First-principles data

Within r2SCAN+rVV10, a ferroelectric Pca2_1 ZrO2(001) film sandwiched between Mo(110) electrodes under short-circuit conditions (8 cation planes thick, bcc Mo strained to fit the film, abrupt single-domain model, polarization counted from cubic fluorite, with 1/2 O removed and 1/2 F added for each outermost cation at its top interface, polarized toward the top interface, at the interface that the polarization points toward) (remark: not checked against measurements) is found to have a Δz_max of the film's O beyond its outermost cations of 0.84 Å.